First-principles data

## LaPtAl in Pnma, (001) surface, 7.8 Å film
PET-OMAD-S (machine-learned potential) results
surface energy: 1.28 J/m2

## Y2Zn6Ge3(10-10) slab in P-62m, no. 189, 12.9 Å thick
GGA-PBEsol results
surface energy: 1.18 J/m2

## Pd8AuIn2(1 0 0) slab in C2/m, no. 12, 13.4 Å thick
r²SCAN results
surface energy: 1.47 J/m2

## ZnIn8(1 0 1) slab in I4/mmm, no. 139, 8.2 Å thick
PET-OMAD-S (machine-learned potential) results
surface energy: 0.42 J/m2